r²SCAN+rVV10//PBE0-D3(BJ) run on gas-phase reaction CH2NH → CHNH + H (remark: not checked against measurements) finished: Δ_rH(298 K) = 381.5 kJ/mol
transition-state theory on HSE06-D3(BJ)//r²SCAN+rVV10 run on a-Si2N2O with mixed termination (1.7 NH2 + 3.4 OH + 3.4 NH per nm²), reaction O-H* + MoOCl4 → O-MoCl4(OH)*, 1.18 nm² slab cell, gas phase at 10 Pa (remark: r2SCAN+rVV10 missed its lab check on sticking probabilities; a higher saddle may lie on the way; its edge-sharing tetrahedra may be unusually reactive; one patch of a glass that a learned potential made; the slab has a lower form; with estimated vibrations) finished: log10 of the first-order rate constant for reaction of the adsorbed species, in s⁻¹, at 250 °C = 4.0
r²SCAN on r²SCAN+rVV10 geometries run on amorphous SiO2, one Ne atom, at one cell's bottleneck, in a ring of 7 Si and 7 O atoms, centred 2.26 Å from the nearest atom of the undisturbed glass, closest contact Ne to O 2.43 Å (remark: not checked against measurements; a learned potential made the glass) finished: permeation barrier (highest point on the lowest-barrier path through the glass, relative to the free gas) = 0.37 eV, diffusion activation energy E_D (maximum along the most favourable pathway through the glass, measured from the most stable site) = 0.44 eV
PBE0-D3(BJ)/SMD//B3LYP-D4 run on H2SO4-induced splitting of the Si–N bond in a water-solvated silicon nitride cluster (Si(NH2)3-NHSiH3), associative reaction path, 1 M etchant as a preformed complex, 3 added explicit waters (remark: this method missed its lab check; in ωB97M-V/SMD it lies below a neighboring minimum, so is no barrier from that side) finished: relative free energy of the second transition structure (H transfer) at 25 °C, with the sum of the isolated reactants set to zero = -58.8 kJ/mol, free energy of the fifth transition state (hydrogen transfer) with respect to the isolated reactants at 25 °C = -87.0 kJ/mol, Gibbs energy of the sixth transition state relative to the separated reactants (H transfer, 25 °C) = -82.3 kJ/mol
LAK + defect scattering theory run on Ni2Al3 [P-3m1], Mg on Al's site, the 1a Al site (remark: not checked against measurements) finished: Δρ_0,avg/c in the dilute limit = 1.83 μΩ cm per at.%
rev-vdW-DF2 run on an adlayer of atomic H on Ru(10-15), 1.35 nm² cell finished: work function at a coverage of 0.7 per nm² = 4.90 eV, layer-averaged Bader charge of the adsorbates at a surface density of 0.7 nm⁻² = -0.27 e, work function at a coverage of 3.0 per nm² = 5.12 eV, layer-averaged Bader charge of the adsorbates at a surface density of 3.0 nm⁻² = -0.28 e, work function at a coverage of 5.9 per nm² = 5.36 eV, layer-averaged Bader charge of the adsorbates at a surface density of 5.9 nm⁻² = -0.25 e
scalar-relativistic r²SCAN run on Tc–Ag pair (neutral atoms, isolated), in the lowest electronic state located finished: energy spacing of the two most stable electronic configurations identified at an interatomic distance of 1.5 Å = 0.16 eV, energy spacing of the two most stable electronic configurations identified at an interatomic distance of 1.6 Å = 0.65 eV, energy spacing of the two most stable electronic configurations identified at an interatomic distance of 1.8 Å = 0.11 eV, energy spacing of the two most stable electronic configurations identified at an interatomic distance of 2 Å = 0.11 eV, energy spacing of the two most stable electronic configurations identified at an interatomic distance of 2.2 Å = 0.09 eV, energy spacing of the two most stable electronic configurations identified at an interatomic distance of 2.4 Å = 0.05 eV
HSE06 on r²SCAN geometries run on amorphous-phase Ga2O3, O atom (bonded to 3 Ga; 2.81 Å from the defect) at interstitial H (charge -1; as H on metal; nearest metals Ga at 1.6 Å, Ga at 1.9 Å, Ga at 2.8 Å, Ga at 2.9 Å and Ga at 2.9 Å) (remark: such values missed their lab check; a learned potential made the glass; usually not the lowest form at this charge) finished: ¹⁷O quadrupolar coupling constant C_Q = 3.45 MHz
r²SCAN+rVV10 run on vitreous Si4O5N2, one CO molecule, at the bottleneck of one simulation cell, within a ring of 7 Si, 3 N and 4 O, centered 2.12 Å from the nearest atom of the unperturbed glass, shortest contact C···O 2.42 Å (remark: a learned potential made the glass; for the intact gas, which may also react with the glass) finished: hop distance over the barrier = 7.1 Å, max net atomic shift over the hop (glass atoms only) = 0.1 Å, barrier height of that single hop above the higher of its two minima, at coarser numerical settings = 1.50 eV, ΔE‡ for that one hop from the deeper to the shallower site (coarser settings) = 2.14 eV
ωB97M-V//r²SCAN+rVV10 run on amorphous InGaZnO4 with 6.9×10¹⁴ OH/cm², reaction O-H* + Ru(tmm)(CO)3 → O-Ru(CO)3(tmm·H)* (Ru(tmm)(CO)3 = tricarbonyl(trimethylenemethane)ruthenium), simulation cell cross-section 1.16 nm² (remark: not checked against measurements; one patch of a glass that a learned potential made; the slab has a lower form) finished: adsorbed-product state energy with respect to the isolated reactants = -0.77 eV
HSE06 hybrid DFT run on anatase titanium dioxide, iron on the titanium site (Fe_Ti), charge -1, spin 5/2, about D2d symmetry, nucleus: Ti with 6 O at 1.87 to 1.99 Å, 3.75 Å from the atom with the most spin, mean of 4 alike (remark: not checked against measurements) finished: C_Q(⁴⁷Ti) = -12.7 MHz, quadrupolar asymmetry parameter η_Q = 0.46
rev-vdW-DF2 run on AlH(CH3)Cl(a) → Al(CH3)Cl(a) + H(a) on RhAl(110)-Al/Rh (remark: this method puts whole depositions too far uphill) finished: reaction energy at infinite separation of the adsorbed species = 0.02 eV
DFT (PBEsol) run on polar Pca2₁ phase of ZrO2 with 6.25 cat.% Cd and compensating vacancies on 3.12% of O sites, zero stress, single Zr30Cd2O62 SQS, homogeneous polarization switching via the tetragonal phase (remark: the same calculation in r2SCAN+rVV10 missed its lab check; real films switch at far lower fields) finished: theoretical intrinsic coercivity from the steepest slope of the polarization-reversal path, forward = 7.9 MV/cm, intrinsic coercive field from the maximum slope of the switching path, backward = 3.5 MV/cm
r2SCAN meta-GGA run on 4H-silicon carbide, germanium on the silicon site (Ge_Si), 2b site, CN = 4 (C), d_avg = 1.89 Å finished: net atomic charge of Ge from Bader analysis, defect charge state 0 = 1.52 e
r²SCAN on HSE06 geometries run on diamond cubic silicon [Fd-3m], antimony–zinc complex (Sb_Si–Zn_Si), charge 0, spin 1/2, about Cs symmetry, nucleus: Si with 4 Si at 2.35 to 2.36 Å, 3.79 Å from the atom with the most spin, mean of 2 alike, the lower in isotropic coupling's size of 2 such (remark: probably depends on the cell's size; the isotropic part lacks core polarization) finished: isotropic hyperfine constant a(²⁹Si) = -6.19 MHz, A_dip(²⁹Si) (A∥ = A_iso + 2A_dip) = -2.29 MHz
HSE06 on r²SCAN geometries run on amorphous InGaZnO_x (In/Ga/Zn molar ratio 1/3/2), Ga atom (bonded to 4 O; 3.01 Å from the defect) at an O vacancy holding two H (charge 0; as two H on metals; the missing O was bonded to 2 Ga and 1 Zn; nearest metals Ga at 1.9 Å, Ga at 2.0 Å, Zn at 2.2 Å, Ga at 3.1 Å and Ga at 3.2 Å) (remark: such values missed their lab check; a learned potential made the glass) finished: C_Q (e²qQ/h) of ⁷¹Ga = -19.3 MHz